DFT results

Anti-site disordering in Al2Cu (space group I4/mcm, #140) (degree of long-range order η = -0.01, 1 for perfect order, 0 for a random alloy) was studied in PBEsol (remark: the lattice partly rebuilt itself on relaxing; a cell changed shape, which a film might not allow), where its shortest Cu–Cu distance equals 2.41 Å, its d_min(Cu–Al) equals 2.36 Å and its shortest Al–Al distance equals 2.55 Å.
Within PBEsol, randomly located copper vacancy defects (V_Cu) in AlCu (space group C2/m, #12) (12.0 defects per 100 lattice sites, i.e. 24% of the Cu sublattice) is found to have a shortest Cu–Cu distance of 2.42 Å, a d_min(Cu–Al) of 2.32 Å and a shortest Al–Al distance of 2.61 Å.